Calculations on Gd2MgO4 (space group Pnma) with r2SCAN meta-GGA yield a cell volume per atom of 13.3 Å3/atom.
With r2SCAN meta-GGA, we obtain for low quartz (SiO2) a low-frequency dielectric constant of 4.5. When it is measured, the static permittivity is 4.6 (quartz, at 1 kHz).
Calculations on a (10-1)-oriented Lu15BiO16Se8 surface (space group Cm) with r2SCAN meta-GGA yield a surface energy σ of 0.92 J m-2.
With G0W0 with spin-orbit coupling, we obtain for Mg3MoO6 (space group R-3) a theoretical E_g of 4.41 eV.